compound; space group; method; compression modulus [GPa]
NbBiBa2O6; C2/m; GGA-PBEsol; 133